Ca3Ag3As2P [No. 189] by DFT (r2SCAN) (remark: doubtful: it includes the strain energy of another functional's geometry) → ΔH_mix relative to CaAgAs (P-62m) and CaAgP (P-62m) 4.419 meV/atom